Relaxed structures from a DFT study of Ni(dmap)2 adsorbed on Al/Ni-terminated NiAl(110) precovered with 11.0 H per nm²

They can include metastable forms and reference structures, such as a clean host or a free molecule. Learned potentials proposed many of the starting structures, and made any amorphous part.

A slab (Al56C10H42N2Ni57O2), relaxed in rev-vdW-DF2 with the first 56 atoms held:
169
Lattice="14.112 0 0 -4.704 11.6418 0 0 0 27.5" pbc="T T F"
Ni 0 0 6
Ni 7.056 0 6
Al 4.704 0.832 6
Al 11.76 0.832 6
Ni 2.352 1.663 6
Ni 9.408 1.663 6
Al 0 2.495 6
Al 7.056 2.495 6
Ni 4.704 3.326 6
Ni 11.76 3.326 6
Al 2.352 4.158 6
Al 9.408 4.158 6
Ni 0 4.989 6
Ni 7.056 4.989 6
Al -2.352 5.821 6
Al 4.704 5.821 6
Ni 2.352 6.652 6
Ni 9.408 6.652 6
Al 0 7.484 6
Al 7.056 7.484 6
Ni -2.352 8.316 6
Ni 4.704 8.316 6
Al 2.352 9.147 6
Al 9.408 9.147 6
Ni 0 9.979 6
Ni 7.056 9.979 6
Al -2.352 10.81 6
Al 4.704 10.81 6
Ni 3.528 0 8.037
Ni 10.584 0 8.037
Al 1.176 0.832 8.037
Al 8.232 0.832 8.037
Ni 5.88 1.663 8.037
Ni 12.936 1.663 8.037
Al 3.528 2.495 8.037
Al 10.584 2.495 8.037
Ni 1.176 3.326 8.037
Ni 8.232 3.326 8.037
Al -1.176 4.158 8.037
Al 5.88 4.158 8.037
Ni 3.528 4.989 8.037
Ni 10.584 4.989 8.037
Al 1.176 5.821 8.037
Al 8.232 5.821 8.037
Ni -1.176 6.652 8.037
Ni 5.88 6.652 8.037
Al 3.528 7.484 8.037
Al 10.584 7.484 8.037
Ni 1.176 8.316 8.037
Ni 8.232 8.316 8.037
Al -1.176 9.147 8.037
Al 5.88 9.147 8.037
Ni -3.528 9.979 8.037
Ni 3.528 9.979 8.037
Al 1.176 10.81 8.037
Al 8.232 10.81 8.037
Al 4.694 0.83 10.035
Al 0.001 2.501 10.039
Al 7.049 2.469 10.023
Al -2.32 5.823 10.034
Al -0.008 7.497 10.029
Al 2.345 9.141 10.018
Al 9.401 9.145 10.04
Al -2.352 10.8 10.031
Al 4.679 10.791 10.027
Al 11.745 0.831 10.123
Ni 2.368 1.691 10.062
Ni 9.397 1.654 10.103
Ni 4.73 3.329 10.071
Al 2.393 4.184 10.068
Al 9.441 4.155 10.116
Ni 0.037 4.983 10.078
Ni 7.094 4.953 10.13
Al 4.725 5.815 10.108
Ni 2.363 6.68 10.053
Ni 9.424 6.664 10.08
Al 7.063 7.461 10.088
Ni 4.706 8.303 10.072
Ni 0.003 9.993 10.081
Ni 2.312 11.619 10.068
Ni 9.395 11.635 10.094
Ni 11.729 3.288 10.22
Ni -2.406 8.271 10.169
Ni 7.041 9.983 10.157
Al 1.231 0.848 12.036
Ni -3.548 9.962 12.042
Ni 3.541 0.025 12.106
Al 8.133 0.759 12.067
Ni 5.832 1.644 12.101
Al 3.541 2.498 12.071
Ni 8.131 3.191 12.086
Ni 1.218 3.346 12.093
Al 5.884 4.135 12.092
Al -1.131 4.186 12.098
Ni 10.785 5.305 12.142
Al 1.223 5.833 12.06
Al 8.335 5.757 12.085
Ni -1.094 6.705 12.123
Al 3.557 7.446 12.087
Ni 1.173 8.352 12.051
Ni 8.323 8.356 12.078
Al 5.879 9.1 12.12
Al -1.171 9.173 12.062
Ni 3.438 9.931 12.061
Al 1.141 10.801 12.123
Ni 5.662 11.524 12.136
Ni 13.132 1.748 12.185
Al 10.536 2.405 12.204
Al 8.169 10.911 12.151
Ni 3.495 4.995 12.384
Ni 5.949 6.679 12.362
Al 10.7 7.6 12.871
H 6.788 2.714 13.039
H 7.521 7.132 13.029
H 0.26 7.24 12.998
H 2.522 8.85 13.006
H 9.199 9.474 12.989
H 4.788 10.392 13.035
H -2.547 11.108 12.955
H 4.836 0.618 13.053
H -0.109 2.905 13.091
H 2.573 3.716 13.106
H 5.051 5.345 13.149
H -1.975 5.618 13.101
H 9.222 3.041 13.245
H 13.147 0.605 13.338
H 10.473 0.96 13.307
H 9.747 5.73 13.269
H 2.788 6.095 13.302
H 5.235 7.739 13.322
H -3.43 9.817 14.429
H 10.356 4.387 14.643
O 10.715 7.759 14.774
H -1.193 9.219 14.766
H 8.63 6.085 14.954
H -0.129 7.218 15.143
C -3.264 9.116 15.27
C 10.34 4.158 15.713
C -1.81 9.263 15.678
H 9.608 3.35 15.896
H 8.794 9.316 15.871
H 11.34 3.837 16.023
C 8.602 5.819 16.015
H 7.871 5.005 16.166
C -0.086 7.577 16.179
H -1.603 10.228 16.17
Ni 11.345 6.721 16.338
H 0.691 8.36 16.257
C 9.792 9.414 16.323
N 9.943 5.378 16.459
H 8.297 6.7 16.593
N -1.41 8.126 16.564
H -4.21 10.446 16.694
H 0.149 6.743 16.85
H 9.855 8.717 17.175
O -2.006 5.878 17.762
C 9.898 5.086 17.925
C -1.343 8.591 17.973
H 11.674 3.876 18.109
H 9.241 4.214 18.109
H -0.55 9.354 18.064
H -2.303 9.034 18.263
C 11.326 4.893 18.399
H 9.466 5.97 18.42
H -1.13 7.732 18.617
C 11.447 5.013 19.914
H -1.611 4.915 20.211
H 11.083 5.996 20.25
H 10.871 4.225 20.426

A slab (Al56C10H42N2Ni57O2), relaxed in rev-vdW-DF2 with the first 56 atoms held:
169
Lattice="14.112 0 0 -4.704 11.6418 0 0 0 27.5" pbc="T T F"
Ni 0 0 6
Ni 7.056 0 6
Al 4.704 0.832 6
Al 11.76 0.832 6
Ni 2.352 1.663 6
Ni 9.408 1.663 6
Al 0 2.495 6
Al 7.056 2.495 6
Ni 4.704 3.326 6
Ni 11.76 3.326 6
Al 2.352 4.158 6
Al 9.408 4.158 6
Ni 0 4.989 6
Ni 7.056 4.989 6
Al -2.352 5.821 6
Al 4.704 5.821 6
Ni 2.352 6.652 6
Ni 9.408 6.652 6
Al 0 7.484 6
Al 7.056 7.484 6
Ni -2.352 8.316 6
Ni 4.704 8.316 6
Al 2.352 9.147 6
Al 9.408 9.147 6
Ni 0 9.979 6
Ni 7.056 9.979 6
Al -2.352 10.81 6
Al 4.704 10.81 6
Ni 3.528 0 8.037
Ni 10.584 0 8.037
Al 1.176 0.832 8.037
Al 8.232 0.832 8.037
Ni 5.88 1.663 8.037
Ni 12.936 1.663 8.037
Al 3.528 2.495 8.037
Al 10.584 2.495 8.037
Ni 1.176 3.326 8.037
Ni 8.232 3.326 8.037
Al -1.176 4.158 8.037
Al 5.88 4.158 8.037
Ni 3.528 4.989 8.037
Ni 10.584 4.989 8.037
Al 1.176 5.821 8.037
Al 8.232 5.821 8.037
Ni -1.176 6.652 8.037
Ni 5.88 6.652 8.037
Al 3.528 7.484 8.037
Al 10.584 7.484 8.037
Ni 1.176 8.316 8.037
Ni 8.232 8.316 8.037
Al -1.176 9.147 8.037
Al 5.88 9.147 8.037
Ni -3.528 9.979 8.037
Ni 3.528 9.979 8.037
Al 1.176 10.81 8.037
Al 8.232 10.81 8.037
Al 11.789 0.819 10.028
Al 0 2.497 10.018
Al -2.339 5.794 10.043
Al -0.003 7.444 10.015
Al 7.055 7.483 10.043
Al 2.353 9.142 10.024
Al 9.423 9.129 10.041
Ni 0.003 9.924 10.043
Ni 7.055 0.007 10.111
Al 4.686 0.799 10.066
Ni 9.428 1.607 10.132
Ni 2.36 1.706 10.067
Al 7.104 2.488 10.084
Ni 4.756 3.278 10.083
Ni 11.781 3.32 10.108
Al 9.396 4.119 10.079
Al 2.387 4.183 10.067
Ni -0.015 4.951 10.139
Ni 7.02 4.999 10.072
Al 4.684 5.81 10.086
Ni 9.404 6.612 10.096
Ni 2.349 6.67 10.082
Ni -2.34 8.306 10.091
Ni 7.069 9.956 10.115
Al -2.32 10.814 10.086
Al 4.713 10.794 10.115
Ni -4.657 11.637 10.072
Ni 4.709 8.328 10.153
Ni 1.115 3.347 11.999
Ni 1.101 8.317 12.021
Al 1.219 0.813 12.065
Ni 5.896 1.638 12.063
Ni 13.005 1.687 12.062
Al 3.558 2.492 12.085
Al 10.631 2.468 12.085
Al 5.895 4.143 12.104
Ni 10.684 4.926 12.08
Al 1.185 5.811 12.089
Al 8.238 5.777 12.081
Ni -1.146 6.634 12.072
Ni 5.89 6.721 12.077
Al 10.592 7.436 12.068
Al 3.501 7.468 12.119
Ni 8.252 8.258 12.092
Al -1.177 9.128 12.088
Ni -3.506 9.909 12.137
Al 1.083 10.779 12.054
Al 8.337 10.796 12.058
Ni 10.824 0.031 12.153
Al 8.317 0.711 12.169
Al 5.847 9.222 12.172
Ni 3.308 9.9 12.157
Ni 3.484 0.058 12.443
Ni 8.213 3.299 12.372
Ni 3.524 5.045 12.413
Al -1.144 4.163 12.777
H 0.221 2.231 12.922
H 11.699 1.175 13.038
H 2.58 3.738 12.998
H -2.377 5.883 12.979
H 0.126 7.302 12.999
H 6.888 7.777 13.023
H 2.423 8.764 13.038
H 9.226 9.371 13.03
H 5.032 0.486 13.086
H 7.297 2 13.059
H 9.77 3.775 13.054
H 5.073 5.503 13.064
H -2.125 10.346 13.114
H 2.692 1.099 13.346
H 7.531 4.406 13.299
H 2.725 6.073 13.344
H 6.051 10.583 13.346
H 3.322 11.001 13.334
H 0.95 3.525 14.416
H 10.108 5.709 14.463
O -1.017 4.159 14.7
H -0.339 1.608 14.828
H -1.813 6.715 14.858
H 11.543 1.227 15.179
C 0.218 3.623 15.242
C 9.853 5.811 15.524
C -0.114 2.218 15.715
H 9.343 6.779 15.685
H 9.186 4.985 15.798
H 1.054 5.535 15.782
C -2.106 6.847 15.906
H -2.618 7.82 16.022
C 11.844 1.14 16.229
H 0.725 1.745 16.253
Ni 11.884 3.969 16.255
C 0.824 4.573 16.265
N 11.101 5.753 16.323
H 12.338 0.163 16.381
H -1.205 6.832 16.531
N 12.774 2.243 16.576
H 1.765 4.156 16.658
H 10.96 1.219 16.873
H 0.137 4.764 17.105
O 10.803 3.568 17.664
C 10.775 5.912 17.774
H 9.034 4.641 17.872
H 10.172 6.829 17.92
C 13.162 2.104 18.003
H 13.636 1.119 18.152
C 10.088 4.641 18.232
H -0.235 2.89 18.272
H -2.382 6.021 18.313
H 12.266 2.2 18.623
C 10.061 4.514 19.751
H 9.606 3.556 20.035
H 11.085 4.545 20.155
H 9.472 5.324 20.21

A slab (Al56C10H42N2Ni57O2, net moment 0.3 μB), relaxed in rev-vdW-DF2 with the first 56 atoms held:
169
Lattice="14.112 0 0 -4.704 11.6418 0 0 0 27.5" pbc="T T F"
Ni 0 0 6
Ni 7.056 0 6
Al 4.704 0.832 6
Al 11.76 0.832 6
Ni 2.352 1.663 6
Ni 9.408 1.663 6
Al 0 2.495 6
Al 7.056 2.495 6
Ni 4.704 3.326 6
Ni 11.76 3.326 6
Al 2.352 4.158 6
Al 9.408 4.158 6
Ni 0 4.989 6
Ni 7.056 4.989 6
Al -2.352 5.821 6
Al 4.704 5.821 6
Ni 2.352 6.652 6
Ni 9.408 6.652 6
Al 0 7.484 6
Al 7.056 7.484 6
Ni -2.352 8.316 6
Ni 4.704 8.316 6
Al 2.352 9.147 6
Al 9.408 9.147 6
Ni 0 9.979 6
Ni 7.056 9.979 6
Al -2.352 10.81 6
Al 4.704 10.81 6
Ni 3.528 0 8.037
Ni 10.584 0 8.037
Al 1.176 0.832 8.037
Al 8.232 0.832 8.037
Ni 5.88 1.663 8.037
Ni 12.936 1.663 8.037
Al 3.528 2.495 8.037
Al 10.584 2.495 8.037
Ni 1.176 3.326 8.037
Ni 8.232 3.326 8.037
Al -1.176 4.158 8.037
Al 5.88 4.158 8.037
Ni 3.528 4.989 8.037
Ni 10.584 4.989 8.037
Al 1.176 5.821 8.037
Al 8.232 5.821 8.037
Ni -1.176 6.652 8.037
Ni 5.88 6.652 8.037
Al 3.528 7.484 8.037
Al 10.584 7.484 8.037
Ni 1.176 8.316 8.037
Ni 8.232 8.316 8.037
Al -1.176 9.147 8.037
Al 5.88 9.147 8.037
Ni -3.528 9.979 8.037
Ni 3.528 9.979 8.037
Al 1.176 10.81 8.037
Al 8.232 10.81 8.037
Al 11.763 0.814 10.046
Al 0.017 2.474 10.032
Al 7.087 2.48 10.032
Al 7.053 7.468 10.043
Al 2.354 9.149 10.035
Al 9.399 9.141 10.019
Al -2.368 10.802 10.033
Al 4.715 10.786 10.042
Al 4.711 0.805 10.118
Ni 2.37 1.678 10.111
Ni 9.445 1.67 10.075
Ni 4.725 3.268 10.139
Ni 11.807 3.313 10.091
Al 2.402 4.158 10.084
Al 9.455 4.172 10.07
Ni 0.035 4.952 10.099
Ni 7.068 4.964 10.095
Al -2.336 5.807 10.109
Al 4.699 5.78 10.092
Ni 2.34 6.672 10.067
Ni 9.409 6.672 10.051
Al -0.016 7.463 10.075
Ni -2.357 8.309 10.071
Ni 4.701 8.27 10.112
Ni -0.011 9.967 10.15
Ni 7.052 9.963 10.11
Ni 2.368 11.624 10.099
Ni 9.376 11.623 10.086
Al 1.105 0.81 12.07
Al 8.318 0.799 12.065
Ni 6.11 1.696 12.147
Ni 12.93 1.66 12.103
Al 10.625 2.467 12.085
Ni 1.194 3.293 12.06
Ni 8.299 3.302 12.085
Al -1.136 4.131 12.099
Al 5.923 4.122 12.102
Al 1.222 5.798 12.08
Al 8.277 5.812 12.072
Ni 5.941 6.616 12.136
Al 3.55 7.442 12.116
Al 10.6 7.445 12.07
Ni 8.237 8.34 12.055
Ni 1.203 8.383 12.061
Al -1.193 9.113 12.126
Al 5.887 9.109 12.122
Ni 3.537 9.928 12.079
Ni -3.608 9.956 12.054
Al 8.212 10.8 12.127
Al 1.147 10.876 12.143
Ni 5.894 11.605 12.119
Al 3.603 2.36 12.179
Ni -1.402 11.538 12.16
Ni 3.532 4.97 12.403
Ni 10.561 4.979 12.371
Ni -1.153 6.682 12.362
H 11.904 0.617 13.034
H -0.12 2.684 13.014
H 0.385 7.154 13.016
H 7.285 7.246 13.008
H 2.515 8.912 13.021
H 9.581 8.867 12.988
H 4.522 11.012 13.017
H 6.973 2.837 13.069
H 2.597 3.646 13.068
H 9.653 3.687 13.1
H -2 5.338 13.148
H 5.086 5.425 13.104
H -2.272 10.403 13.055
H 6.053 0.588 13.323
H 3.359 0.992 13.337
H 2.787 6.051 13.312
H 9.824 6.06 13.287
H -1.884 7.739 13.317
H 0.432 10.19 14.875
H 10.515 7.778 14.989
H 1.539 0.73 15.084
H 0.024 5.612 15.198
H 0.763 7.97 15.216
H -3.901 10.027 15.221
C 0.787 10.402 15.892
H 1.889 10.473 15.885
H 9.079 7.56 16.043
C 10.182 7.624 16.021
C 1.24 0.854 16.137
H 0.182 1.157 16.175
H 0.337 11.342 16.23
H 1.4 5.244 16.286
C 0.339 5.542 16.251
C 0.913 8 16.307
C -4.037 10.045 16.315
H 10.635 6.701 16.4
H 2 7.953 16.516
H 8.991 10.103 16.537
H 1.85 1.659 16.569
H -0.259 4.758 16.736
N -3.474 8.764 16.844
Ni -1.559 9.033 16.798
N 0.357 9.305 16.784
O -1.863 10.825 16.811
C 0.109 6.879 16.948
O -1.253 7.242 16.87
C -3.223 11.193 16.891
H 0.413 6.771 18.015
H -3.513 11.352 17.957
C 0.784 9.608 18.169
H 1.882 9.724 18.206
H 9.146 8.428 18.324
C 10.244 8.534 18.253
H 0.302 10.541 18.483
H 10.728 7.614 18.602
H 0.481 8.797 18.842
H -3.543 9.375 18.876

A slab (Al56C10H42N2Ni57O2, net moment 0.3 μB), relaxed in rev-vdW-DF2 with the first 56 atoms held:
169
Lattice="14.112 0 0 -4.704 11.6418 0 0 0 27.5" pbc="T T F"
Ni 0 0 6
Ni 7.056 0 6
Al 4.704 0.832 6
Al 11.76 0.832 6
Ni 2.352 1.663 6
Ni 9.408 1.663 6
Al 0 2.495 6
Al 7.056 2.495 6
Ni 4.704 3.326 6
Ni 11.76 3.326 6
Al 2.352 4.158 6
Al 9.408 4.158 6
Ni 0 4.989 6
Ni 7.056 4.989 6
Al -2.352 5.821 6
Al 4.704 5.821 6
Ni 2.352 6.652 6
Ni 9.408 6.652 6
Al 0 7.484 6
Al 7.056 7.484 6
Ni -2.352 8.316 6
Ni 4.704 8.316 6
Al 2.352 9.147 6
Al 9.408 9.147 6
Ni 0 9.979 6
Ni 7.056 9.979 6
Al -2.352 10.81 6
Al 4.704 10.81 6
Ni 3.528 0 8.037
Ni 10.584 0 8.037
Al 1.176 0.832 8.037
Al 8.232 0.832 8.037
Ni 5.88 1.663 8.037
Ni 12.936 1.663 8.037
Al 3.528 2.495 8.037
Al 10.584 2.495 8.037
Ni 1.176 3.326 8.037
Ni 8.232 3.326 8.037
Al -1.176 4.158 8.037
Al 5.88 4.158 8.037
Ni 3.528 4.989 8.037
Ni 10.584 4.989 8.037
Al 1.176 5.821 8.037
Al 8.232 5.821 8.037
Ni -1.176 6.652 8.037
Ni 5.88 6.652 8.037
Al 3.528 7.484 8.037
Al 10.584 7.484 8.037
Ni 1.176 8.316 8.037
Ni 8.232 8.316 8.037
Al -1.176 9.147 8.037
Al 5.88 9.147 8.037
Ni -3.528 9.979 8.037
Ni 3.528 9.979 8.037
Al 1.176 10.81 8.037
Al 8.232 10.81 8.037
Al 2.352 4.138 10.042
Al -2.351 5.816 10.035
Al 4.695 5.813 10.022
Al 0.01 7.458 10.037
Al 7.044 7.472 10.035
Al 2.359 9.128 10.043
Al -2.318 10.792 10.032
Al 4.723 10.79 10.031
Al 4.753 0.845 10.073
Al 11.812 0.829 10.083
Ni 2.367 1.634 10.097
Ni 9.45 1.624 10.1
Al -0.004 2.454 10.09
Al 7.076 2.478 10.116
Ni 4.71 3.345 10.058
Ni 11.744 3.339 10.072
Al 9.391 4.134 10.077
Ni -0.003 4.941 10.111
Ni 7.046 4.981 10.073
Ni 2.347 6.634 10.104
Ni 9.403 6.641 10.148
Ni -2.342 8.29 10.097
Ni 4.68 8.298 10.091
Al 9.416 9.119 10.119
Ni 0.044 9.987 10.074
Ni 7.072 9.986 10.108
Ni -4.675 11.585 10.13
Ni 2.401 11.624 10.09
Al -1.092 9.113 12.046
Al 1.222 0.792 12.103
Al 8.275 0.803 12.104
Al 3.571 2.485 12.076
Al 10.623 2.468 12.098
Ni 1.235 3.286 12.131
Al -1.158 4.115 12.114
Al 5.894 4.123 12.095
Ni 3.534 5.013 12.058
Ni 10.609 5.054 12.063
Al 1.184 5.779 12.114
Al 8.215 5.789 12.111
Ni -1.171 6.596 12.073
Ni 5.797 6.632 12.059
Al 3.504 7.467 12.121
Ni 1.193 8.278 12.107
Al 5.812 9.124 12.073
Ni -3.304 10.005 12.149
Ni 3.521 9.974 12.102
Al 1.224 10.784 12.089
Ni -1.107 11.613 12.09
Ni 5.901 11.612 12.059
Al 10.558 7.545 12.158
Ni 8.004 8.217 12.168
Al 8.314 10.682 12.162
Ni 12.944 1.646 12.393
Ni 5.851 1.659 12.37
Ni 8.256 3.364 12.372
H 9.79 3.827 13.038
H 2.573 3.92 13.006
H 4.874 5.545 13.004
H -2.191 5.595 13.022
H -0.178 7.678 12.989
H 2.481 8.94 13.029
H 4.868 10.6 13.006
H 12.016 0.328 13.056
H 4.949 0.357 13.103
H 7.401 2.022 13.136
H 0.382 2.095 13.104
H 7.144 7.07 13.055
H -2.436 11.147 13.072
H 5.115 2.731 13.299
H 12.205 2.727 13.306
H 7.51 4.419 13.318
H -3.358 8.904 13.334
H 8.003 9.328 13.331
H 9.761 6.053 14.867
H -0.661 9.001 14.967
H -0.357 4.412 15.13
H 9.139 8.238 15.194
H 9.579 10.66 15.171
H -0.035 6.835 15.255
H 8.346 5.605 15.882
C 9.431 5.818 15.887
C -0.386 9.224 16.004
H 0.693 9.457 16.049
C -0.136 4.337 16.206
H 9.994 4.947 16.241
C 9.237 10.698 16.217
H 8.146 10.859 16.229
H 0.945 4.168 16.33
C 8.988 8.186 16.284
C 0.071 6.848 16.351
H -0.984 10.073 16.356
H 7.904 8.084 16.484
H -0.674 3.465 16.605
H 1.145 6.946 16.604
H -4.392 11.557 16.704
O -1.987 5.771 16.776
N 9.713 6.97 16.769
Ni -2.539 7.502 16.786
N -0.682 8.044 16.845
C -0.593 5.603 16.92
O -3.087 9.231 16.882
C 9.625 9.408 16.93
H -0.331 5.505 17.999
H 9.289 9.482 17.991
H 8.256 6.364 18.197
C 9.33 6.623 18.158
C -0.346 8.355 18.254
H 0.723 8.627 18.334
H 9.931 5.764 18.478
H -0.969 9.197 18.579
H 9.523 7.471 18.825
H -0.547 7.486 18.889

A slab (Al56C10H42N2Ni57O2, net moment 1.1 μB), relaxed in rev-vdW-DF2 with the first 56 atoms held:
169
Lattice="14.112 0 0 -4.704 11.6418 0 0 0 27.5" pbc="T T F"
Ni 0 0 6
Ni 7.056 0 6
Al 4.704 0.832 6
Al 11.76 0.832 6
Ni 2.352 1.663 6
Ni 9.408 1.663 6
Al 0 2.495 6
Al 7.056 2.495 6
Ni 4.704 3.326 6
Ni 11.76 3.326 6
Al 2.352 4.158 6
Al 9.408 4.158 6
Ni 0 4.989 6
Ni 7.056 4.989 6
Al -2.352 5.821 6
Al 4.704 5.821 6
Ni 2.352 6.652 6
Ni 9.408 6.652 6
Al 0 7.484 6
Al 7.056 7.484 6
Ni -2.352 8.316 6
Ni 4.704 8.316 6
Al 2.352 9.147 6
Al 9.408 9.147 6
Ni 0 9.979 6
Ni 7.056 9.979 6
Al -2.352 10.81 6
Al 4.704 10.81 6
Ni 3.528 0 8.037
Ni 10.584 0 8.037
Al 1.176 0.832 8.037
Al 8.232 0.832 8.037
Ni 5.88 1.663 8.037
Ni 12.936 1.663 8.037
Al 3.528 2.495 8.037
Al 10.584 2.495 8.037
Ni 1.176 3.326 8.037
Ni 8.232 3.326 8.037
Al -1.176 4.158 8.037
Al 5.88 4.158 8.037
Ni 3.528 4.989 8.037
Ni 10.584 4.989 8.037
Al 1.176 5.821 8.037
Al 8.232 5.821 8.037
Ni -1.176 6.652 8.037
Ni 5.88 6.652 8.037
Al 3.528 7.484 8.037
Al 10.584 7.484 8.037
Ni 1.176 8.316 8.037
Ni 8.232 8.316 8.037
Al -1.176 9.147 8.037
Al 5.88 9.147 8.037
Ni -3.528 9.979 8.037
Ni 3.528 9.979 8.037
Al 1.176 10.81 8.037
Al 8.232 10.81 8.037
Al 4.713 0.833 10.048
Al 11.755 0.835 10.028
Al 7.054 2.498 10.027
Ni 9.375 6.656 10.049
Al -0.031 7.52 10.04
Al 2.332 9.166 10.04
Al -2.337 10.806 10.037
Al 4.687 10.845 10.03
Ni 14.101 0.02 10.081
Ni 2.375 1.66 10.05
Ni 9.425 1.693 10.102
Al 0.028 2.525 10.064
Ni 11.785 3.304 10.083
Ni 4.683 3.376 10.096
Al 2.312 4.159 10.081
Al 9.431 4.171 10.065
Ni -0.058 5.037 10.062
Ni 7.067 4.988 10.065
Al 11.711 5.82 10.057
Al 4.711 5.855 10.077
Ni 2.334 6.646 10.085
Al 7.043 7.492 10.102
Ni 4.705 8.355 10.079
Al 9.378 9.144 10.058
Ni 7.027 9.988 10.086
Ni -2.352 8.347 10.18
Ni 2.303 11.624 10.201
Ni 0.002 9.982 10.328
Ni 3.526 0.019 12.019
Ni 12.957 1.635 12.044
Ni -1.216 6.636 12.043
Ni 1.183 8.278 12.028
Ni -3.568 10.026 12.036
Ni 3.564 9.998 12.041
Ni 10.596 0.014 12.104
Al 1.189 0.873 12.057
Al 8.24 0.858 12.09
Ni 5.887 1.765 12.059
Al 3.502 2.529 12.082
Al 10.585 2.477 12.115
Ni 8.229 3.322 12.053
Al -1.179 4.159 12.08
Al 5.848 4.215 12.094
Ni 3.464 5.04 12.124
Al 1.109 5.823 12.07
Al 8.2 5.844 12.078
Al 3.512 7.53 12.053
Al 10.542 7.482 12.063
Al 5.876 9.174 12.079
Al 8.207 10.835 12.066
Ni 10.605 4.886 12.325
Ni 5.851 6.637 12.389
Ni 8.26 8.298 12.352
Al -1.196 9.16 12.444
Al 1.19 10.835 12.435
Ni 1.197 3.306 12.455
H 4.492 1.139 12.929
H 2.531 8.919 12.946
H -2.539 11.106 12.929
H 11.64 1.038 13.007
H 6.886 2.8 12.99
H 9.053 4.514 13.033
H 11.511 6.187 13.015
H 0.142 7.221 12.963
H 9.183 9.601 13.04
H 4.876 10.593 13.008
H -0.342 2.835 13.074
H 2.07 4.636 13.13
H 4.308 6.238 13.101
H 6.705 7.963 13.157
H 1.971 2.236 13.342
H 11.302 3.846 13.307
H 6.576 5.558 13.312
H 9.023 7.268 13.298
O -1.143 9.225 14.278
O 1.14 10.857 14.27
H 7.744 0.033 14.5
H -2.338 7.568 14.662
H 1.06 0.074 14.831
H 6.179 1.721 14.83
H -3.663 9.496 14.849
H 4.031 2.347 15.146
C 2.158 11.383 15.114
C -1.872 8.418 15.198
Ni -0.645 10.93 15.233
H 3.136 9.513 15.523
C 6.315 1.043 15.686
H -0.195 7.184 15.746
C -3.015 9.286 15.713
C -3.54 11.637 15.92
C 2.634 10.312 16.088
C 4.234 2.143 16.206
C -0.923 7.842 16.243
N -2.539 10.598 16.249
N 4.983 0.874 16.335
H 1.488 0.967 16.314
H 7.026 1.519 16.389
H -4.529 11.387 16.353
H 10.487 8.76 16.472
H 4.809 2.989 16.631
H 1.786 9.855 16.621
H 3.279 2.065 16.742
H -0.357 8.645 16.741
H 3.347 10.724 16.82
H -1.471 7.259 17
C -2.447 10.515 17.72
C 5.189 0.603 17.775
H 0.98 11.28 17.918
H -1.648 9.828 18.023
H -3.405 10.16 18.147
H -2.245 11.509 18.133
H 5.818 1.395 18.226
H 4.229 0.591 18.297
